Simulation summary

GGA-PBEsol predicts that F diffusion along the Σ9 (114)[1$\bar{1}$0] symmetric tilt grain boundary in bcc W (remark: the same calculation in r2SCAN missed its lab check) has a barrier to interstitial diffusion of F along [1$\bar{1}$0] of 0.87 eV and a barrier to interstitial diffusion of F along [22$\bar{1}$] of 3.86 eV.